Computed values

r²SCAN gives orthorhombic Ca-Sn compound Ca₃Sn₄ in Immm, no. 71 a maximum ρλ over the transport axes of 33.1 ×10⁻¹⁶ Ω m².
r²SCAN gives BaAg5Al7 in Imm2 a maximum ρλ over the transport axes of 22.1 ×10⁻¹⁶ Ω m².
r²SCAN predicts that tetragonal strontium iridium gallium silicide (Sr₂Ir₄GaSi₃) in P4̄m2, no. 115 has a maximum ρλ over the transport axes of 32.8 ×10⁻¹⁶ Ω m².
r²SCAN gives trigonal calcium silver germanide (Ca₃Ag₂Ge) in P3̄m1, no. 164 a maximum ρλ over the transport axes of 30.1 ×10⁻¹⁶ Ω m².